Calculated properties

crystal & case & method & remark & result \\
\hline
reaction Co(EtCp)2* → Co(EtCp)* + (EtCp)* on Si-terminated CoSi2(111) & - & RPBE//rev-vdW-DF2 & the saddle is mainly another motion than the bond's breaking & activation barrier from the adsorbed reactant 2.23 eV; energy of the transition state relative to the gas-phase reactant 1.66 eV \\
HfO$_{2}$:Gd (Pca2₁, 6.25% cation-site substitution, 1.56% of O sites vacant for charge balance) & (111) film at +2% biaxial strain, one quasi-random Hf30Gd2O63 cell, single domain, axis 1 the long one and 3 along the polarization as counted from fluorite & r2SCAN & not checked against measurements & piezoelectric constant d33,f of a clamped film (along its normal) -0.74 pm/V \\
intermediate of the gas-phase ligand exchange Mo(CH2CHCH2)Cp(CO)2 + AlH3 → MoH(CH2CHCH2)(CO)2 + AlH2Cp & singlet, with both the old and the new bonds & ωB97X-D3(BJ) & - & Al-C distance (bond that the reaction forms) 2.04 Å; Al-C Mayer bond order (bond that the reaction forms) 1.05 \\
dicobalt hexacarbonyl tert-butylacetylene adsorbed on hydroxylated α-Al2O3(0001), with 15.3 bridging OH per nm² & coverage 0.73 per nm², intact & RPBE-D3//r2SCAN+rVV10 & not checked against measurements & adsorption energy (negative if bound) -1.09 eV \\